Simulation summary

## VNbO4 (Pmma), +3% uniaxial strain along [010], other dimensions held
LDA results
density of states within about 0.4 eV of the Fermi level: 0.452 states/eV per atom
spin polarisation near the Fermi level: 42.49 %
largest spin moment on one atom: 1.417 μB

## hexagonal ScNi₆AsP₃ (#187), -2.4% [0001] uniaxial strain
WC results
density of states within about 0.4 eV of the Fermi level: 0.543 states/eV per atom
energy relative to the unstrained cell: 3.748 meV/atom
uniaxial stress, positive in tension: -3.845 GPa

## monoclinic ordered W₀.₇₅Mo₀.₂₅Se₀.₇₅Te₁.₂₅ (#6)
r2SCAN results
density of states within about 0.4 eV of the Fermi level: 0.222 states/eV per atom

## orthorhombic YMn₂GeC (#63), ferromagnetically ordered
PBEsol results
density of states within about 0.4 eV of the Fermi level: 0.636 states/eV per atom
spin polarisation near the Fermi level: -4.36 %
largest spin moment on one atom: 1.158 μB

## monoclinic InB₇N₆P₂ (#8), under 1.5 GPa
PBE+D3(BJ) results
density of states within about 0.4 eV of the Fermi level: 0.102 states/eV per atom

## tetragonal Sr₂ZrRuO₆ (#127), +2% strain along [110], no Poisson relaxation
LDA results
density of states within about 0.4 eV of the Fermi level: 0.384 states/eV per atom
energy relative to the unstrained cell: 4.048 meV/atom
uniaxial stress, positive in tension: 5.447 GPa

## Mn2SeTe (R3m), no spin
PBE results
remark: doubtful
density of states within about 0.4 eV of the Fermi level: 1.585 states/eV per atom

## monoclinic ordered W₀.₅Mo₀.₅Te₂ (#11)
optB88-vdW results
remark: doubtful: the average over energy may be far from the value at the Fermi level itself, and can even change the other way
density of states within about 0.4 eV of the Fermi level: 0.331 states/eV per atom